Ta3Mn3Ir3Al2Tl (Imm2), biaxially strained by -0.75% in the (001) plane; r²SCAN+rVV10+SOC; energy relative to the unstrained cell: 2.038 meV/atom; mean in-plane stress, positive in tension: -3.011 GPa
GaAl4P5 (I-4), +0.5% biaxial strain in the (110) plane; DFT (r2SCAN); energy relative to the unstrained cell: 0.533 meV/atom; mean in-plane stress, positive in tension: 0.830 GPa
Mg3BN3 (P4/mmm), -0.8% biaxial strain in the (001) plane; MACE-MPA-0 (machine-learned potential); energy relative to the unstrained cell: 0.872 meV/atom; mean in-plane stress, positive in tension: -1.621 GPa
Ca4AsSbO (I4mm), biaxially strained by +1.6% in the (100) plane; r²SCAN+D3(BJ); energy relative to the unstrained cell: 4.511 meV/atom; mean in-plane stress, positive in tension: 1.833 GPa